Computed values

- TiMoN2 (Imm2), -2.4% equibiaxial strain in (001): PET-MAD-S 1.6 (machine-learned potential) strain energy per atom 22.20 meV per atom, average in-plane stress (tensile positive) -15.45 GPa
- marcasite-type ruthenium diarsenide, -0.75% equibiaxial strain in (100): PBEsol strain energy per atom 1.921 meV per atom, average in-plane stress (tensile positive) -2.392 GPa
- ZnTe (F-43m), +3% uniaxial strain along [111], other dimensions held: bond-order (force field) strain energy per atom 6.581 meV per atom, uniaxial stress (tension positive) 2.436 GPa
- beta-trilithium nitride, -3% uniaxial strain parallel to [1-100]: PET-MAD-S 1.6+D3(BJ) (machine-learned potential) strain energy per atom 3.883 meV per atom, uniaxial stress (tension positive) -5.393 GPa
- hexagonal lanthanum(III) oxide (P-3m1), +1% uniaxial strain parallel to [11-20]: PBEsol strain energy per atom 0.434 meV per atom, uniaxial stress (tension positive) 0.929 GPa
- Mg3NF3 (Pm-3m), +2.4% equibiaxial strain in (111): PBEsol strain energy per atom 8.846 meV per atom, average in-plane stress (tensile positive) 5.777 GPa
- InP (indium(III) phosphide), +2% uniaxial strain parallel to [111]: LAK strain energy per atom 3.377 meV per atom, uniaxial stress (tension positive) 2.060 GPa
- marcasite FeS2 (Pnnm), -1.5% uniaxial strain along [001]: LDA strain energy per atom 2.754 meV per atom, uniaxial stress (tension positive) -4.581 GPa
- AlN (aluminium nitride), +1.2% equibiaxial strain in (0001): r2SCAN+D4 strain energy per atom 4.297 meV per atom, average in-plane stress (tensile positive) 5.705 GPa
- SrZn2Sb2 (P-3m1), +3% equibiaxial strain in (0001): r2SCAN strain energy per atom 14.42 meV per atom, average in-plane stress (tensile positive) 2.688 GPa
- rock-salt sodium fluoride (Fm-3m), +2% uniaxial deformation along [111], cell otherwise fixed: PBE+D3 strain energy per atom 1.056 meV per atom, uniaxial stress (tension positive) 1.376 GPa
- Ga2AlBN4 (P-42m), +2.25% biaxial strain parallel to (001), zero out-of-plane strain: rev-vdW-DF2 strain energy per atom 13.85 meV per atom, average in-plane stress (tensile positive) 10.27 GPa
- rock-salt zirconium mononitride (Fm-3m), -2% equibiaxial strain in (001): CHGNet 0.3.0 (machine-learned potential) strain energy per atom 7.842 meV per atom, average in-plane stress (tensile positive) -6.342 GPa
- Na (elemental sodium) (Im-3m), strained +1.12% in shear between [110] and [001]: EAM (force field) strain energy per atom 0.086 meV per atom, τ 0.062 GPa
- ZnSiN2 (zinc silicon nitride) (P3m1), +1% equibiaxial strain in (10-10): PET-OMAD-S (machine-learned potential) strain energy per atom 2.404 meV per atom, average in-plane stress (tensile positive) 3.551 GPa
- tetragonal barium dioxide (I4/mmm), +1.2% equibiaxial strain in (001): SevenNet-0 (machine-learned potential) strain energy per atom 2.366 meV per atom, average in-plane stress (tensile positive) 1.762 GPa
- 2H-tin(IV) sulfide (P-3m1), -2% equibiaxial strain in (0001): PBE+D3 strain energy per atom 8.642 meV per atom, average in-plane stress (tensile positive) -3.066 GPa
- BN (F-43m), +3% biaxial strain in the (001) plane, other dimensions held: PBE+D3 strain energy per atom 29.68 meV per atom, average in-plane stress (tensile positive) 25.74 GPa
- InGaAlN3 (P3m1), -2.4% biaxial strain parallel to (0001), zero out-of-plane strain: PBE strain energy per atom 19.97 meV per atom, average in-plane stress (tensile positive) -10.36 GPa
- body-centered tetragonal indium metal, +3% uniaxial strain parallel to [100]: PBEsol (remark: doubtful) strain energy per atom -0.007 meV per atom
- zinc-blende aluminium phosphide (F-43m), +1.6% uniaxial strain parallel to [001]: PET-OMat-S (machine-learned potential) strain energy per atom 1.543 meV per atom, uniaxial stress (tension positive) 1.467 GPa
- AlBNP (R3m), strained +1.5% in shear between [1-100] and [0001]: vdW-DF2 strain energy per atom 0.770 meV per atom, τ 1.330 GPa
- ZrW2 (Fd-3m), +1% equibiaxial strain in (110): MACE-MPA-0 (machine-learned potential) strain energy per atom 4.261 meV per atom, average in-plane stress (tensile positive) 3.602 GPa
- zinc-blende ZnS (F-43m), -1% biaxial strain in the (001) plane: PBE strain energy per atom 1.145 meV per atom, average in-plane stress (tensile positive) -0.897 GPa
- SrGaGeH (P3m1), +1% equibiaxial strain in (0001): PET-OMAD-S+D3(BJ) (machine-learned potential) strain energy per atom 1.584 meV per atom, average in-plane stress (tensile positive) 1.415 GPa
- Ag (elemental silver), strained +4.5% in shear between [001] and [110]: PBEsol (remark: doubtful) strain energy per atom 3.457 meV per atom
- BaHgO2 (R-3m), -0.5% biaxial strain in the (0001) plane: SCAN strain energy per atom 0.420 meV per atom, average in-plane stress (tensile positive) -0.298 GPa
- half-Heusler ScNiSb (F-43m), +0.5% equibiaxial strain in (111): PET-OMat-S (machine-learned potential) strain energy per atom 0.633 meV per atom, average in-plane stress (tensile positive) 1.043 GPa
- MgZnO2 (R3m), +0.75% biaxial strain in the (0001) plane: rigid-ion Morse (force field) strain energy per atom 0.966 meV per atom, average in-plane stress (tensile positive) 1.724 GPa
- MgCNi3 (Pm-3m), -3% biaxial strain in the (001) plane, other dimensions held: MACE-MPA-0 (machine-learned potential) strain energy per atom 27.44 meV per atom, average in-plane stress (tensile positive) -14.20 GPa
- CaC2 (I4/mmm), +0.8% biaxial strain in the (100) plane: PBEsol strain energy per atom 0.894 meV per atom, average in-plane stress (tensile positive) 1.395 GPa
- K2PtBr4 (potassium tetrabromoplatinate) (P4/mmm), +1% equibiaxial strain in (001): PBEsol strain energy per atom 0.502 meV per atom, average in-plane stress (tensile positive) 0.271 GPa